Q: What does rev-vdW-DF2 give for adsorbed Al(CH$_3$)$_3$ on the aluminum-terminated (110) surface of Al$_3$Ti already bearing 8.6 CH$_3$ per square nanometer (1.4 nm² of surface per periodic cell) (remark: the surface itself rearranges; the layer rearranges into a lower form than its reference; an adsorbed state may be short-lived; it may split as it lands; the layer has a lower arrangement that the search missed; the layer is metastable)?
A: The work function change on adsorption is 0.25 eV and the highest harmonic wavenumber of the adsorbate is 2999 cm-1.